DFT-r2SCAN gives the H_i defect in fluorite CaF2 (charge +1, D2h symmetry, local vibrational mode: the 3rd highest of 3, a bend or wag of H across its bonds to F and F) a KE(defect H)/KE(mode) of 0.94, a modal KE fraction (F neighbour, 1.12 Å from defect H) of 0.03, a modal KE fraction (F neighbour, 1.13 Å from defect H) of 0.03 and a tilt of the defect H atom's oscillation direction away from ⟨110⟩ of 0 deg.
PBEsol ΔSCF on HSE06 geometries predicts that an O atom (bonded to 3 Al at 1.78 to 1.83 Å; 2.5 Å from the defect's centre; 0.6 Å into the amorphous Al2O3 from the interface) at interstitial H (charge -1; 1.4 Å into the amorphous SiO2 from the interface) in a stack of amorphous SiO2 with an amorphous Al2O3 overlayer (remark: atoms' shifts narrowly missed their lab check; one small model of the interface) has an O 1s core-electron binding energy shift (ΔCEBE), zeroed at the interior average of the amorphous Al2O3 film without the defect of -0.12 eV, an oxygen 1s chemical shift excluding final-state screening, referred to the average photoemission line inside the amorphous Al2O3 film without the defect of -0.20 eV and an O 1s final-state shift, referenced to the mean peak position in the interior of the pristine amorphous Al2O3 of 0.08 eV.
RPBE//r2SCAN+rVV10 predicts that the reaction AlCl3 → AlCl2* + Cl* (dissociative adsorption) on Al(111) clean surface (1.10 nm² cell) (remark: r2SCAN+rVV10 missed its lab check on barriers) has an energy barrier measured from the adsorbed state of 0.35 eV, a transition state energy with respect to the isolated reactants of -0.07 eV and a reverse barrier of 0.00 eV.
DFT-HSE06 gives F_i–In_Ge in Ge (in its lowest form at each charge) (remark: the pair may not be bound; it may have changed its form) a (0/-2) charge transition level above the VBM at +1% strain under uniaxial stress along [110], most favorable defect orientation of 0.568 eV.
DFT-r2SCAN gives an O atom (bonded to 2 Ga and 1 Zn; 2.83 Å from the defect) at an O vacancy holding one H (charge +1; as H on metal; the missing O was bonded to 2 Ga and 1 Zn; nearest metals Ga at 1.8 Å, Zn at 2.0 Å, Ga at 2.8 Å, Ga at 3.5 Å and Ga at 3.6 Å) in amorphous gallium zinc oxide with an atomic Ga:Zn ratio of 1:1 (remark: not checked against measurements; a learned potential made the glass; without the cell's charged background, about 0.2 eV higher per unit of positive charge; with the core hole its sign may differ) an O 1s binding energy shift without final-state effects, relative to the O average in the defect-free film of -0.06 eV and an O 1s binding energy shift without final-state effects, relative to the same atom in the absence of the defect of 0.08 eV.
HSE06 on r2SCAN+rVV10 geometries predicts that an α-In2Se3-type monolayer of AlInSe2Te (Se-Al-Te-In-Se from the bottom) (the polar form is the one with its fourfold metal below, in the reversed form with its fourfold metal above, on the polar form's lattice) (remark: not checked against measurements) has a calculated band-gap energy of 1.20 eV.
rev-vdW-DF2 gives Mo(CO)6 on Mo(321) with 10.8 preadsorbed O atoms per nm² (1.67 nm² cell) (remark: an adsorbed state may be short-lived) a net atoms-in-molecules (AIM) charge of the adsorbate of -0.02 e, a ΔΦ (after minus before adsorption) of -0.10 eV and an upper end of the adsorbate's harmonic vibrational spectrum of 2099 cm-1.
ωB97M-V//ωB97X-D3(BJ) predicts that gaseous Mo(CO)3 (name: tricarbonylmolybdenum) has an EA_adiab of 1.08 eV.
RPBE predicts that Co (No. 194) (in hydrostatic tension) has a negative pressure −P at an average linear strain of 0.8% of 4.39 GPa, a negative pressure −P at an average linear strain of 2% of 9.96 GPa, a negative pressure −P at an average linear strain of 4% of 17.2 GPa and a negative pressure −P at an average linear strain of 6% of 22.1 GPa.
TASK gives Ge on Si's site near the interface of HfO2/SiO2 on Si(001) (0.7 Å into the amorphous SiO2 from interface 2, the first interface of SiO2 with HfO2, at a site bonded to 4 O) (remark: one site in one model; a metastable level in HSE06; includes a wider rearrangement of the stack; not converged with the cell's size; the same calculation in HSE06 missed its lab check) a (0/-1) charge transition level above the Si VBM of 0.48 eV.
LAK on r2SCAN geometries gives an O atom (neighbours Ga at 1.84 Å (which has 4 O), Ga at 1.85 Å (4 O), Ga at 2.11 Å (6 O); 3.77 Å from the defect) at an O vacancy (charge +2; the missing O was bonded to 3 Ga; nearest metals Ga at 1.6 Å, Ga at 2.5 Å, Ga at 2.7 Å, Ga at 3.2 Å and Ga at 3.3 Å) in non-crystalline Ga2O3 (remark: such values missed their lab check; a learned potential made the glass) a C_Q(¹⁷O) of 5.20 MHz and an EFG asymmetry parameter η of 0.53.
RPBE//rev-vdW-DF2 predicts that WBr5(a) → WBr4(a) + Br(a) on Si-terminated t-WSi2(112) predosed to a coverage of 7.2 H atoms/nm² (1.24 nm² cell) (remark: the layer rearranges into a higher form than its reference, and a lower one may exist; the top lies below the separated reactants or products) has a change in transition-state energy from the clean surface, with both energies relative to the gas of 1.89 eV.